## α-cristobalite SiO2(101) with a single-silanol density of 4.9 nm⁻², reaction O-AlMe2* + H2O2 → O-AlMe(OOH)* + CH4 (co-reactant's ligand exchange; following O-H* + AlMe3 → O-AlMe2* + CH4; the grafted Al is bonded to one O and one OH of the surface), simulation cell of area 1.63 nm²
transition-state theory on HSE06-D3(BJ)//r2SCAN+rVV10 results
remark: r2SCAN+rVV10 missed its lab check on barriers
log10 of the first-order rate constant in s⁻¹ for barrier crossing from the adsorbed state at 300 °C: 6.1
log10 of the first-order rate constant in s⁻¹ for barrier crossing from the adsorbed state at 400 °C: 7.0

## otherwise H-terminated Si(001)-(2×1), reaction SiCl4(g) → SiCl3* + Cl* (dissociative adsorption) at neighbouring atoms of two dimers in one row (bare Si and bare Si), surface supercell of 2.36 nm²
transition-state theory on r2SCAN+rVV10 results
remark: this method missed its lab check on barriers
log₁₀ of the first-order rate constant for reaction from the adsorbed state, in s⁻¹, at 800 °C: 10.4
log₁₀ of the first-order rate constant for reaction from the adsorbed state, in s⁻¹, at 1000 °C: 10.7